Calculated properties

Task: estimate the r²SCAN+rVV10 result for PH₃(ads) on β-Si₃N₄(0001), surface termination 6.0 NH₂/nm² + 6.0 NH/nm² (molecularly adsorbed at 0.67 per nm²).
Answer: shortest non-bonded adsorbate P to surface N distance 3.27 Å and largest change in P-H bond length on adsorption 0.005 Å